We ran DFT (PBEsol) on the (11-20) surface plane of InAl₄AsSb₄ (R3m) (d_slab = 8.7 Å) and found that its surface energy σ is 0.54 J m-2. We ran r2SCAN+D3(BJ)-ATM+SOC on TaNbWSi₆ (Fmm2) (remark: doubtful: it includes the strain energy of another functional's geometry) and found that its ΔHf is -0.41 eV atom⁻¹. We ran PET-OMAD-S (machine-learned potential) on BaY₄In₅ (P4/mmm) and found that its atomic volume is 27.3 Å³ per atom. When neutral Al_Ba (14-fold site) in Ba₅Al₆ (P-6m2) (in the aluminum-rich limit, using a cell of 33 atoms) is calculated with PET-MAD-S 1.6 (machine-learned potential), the E_f is 1.03 eV.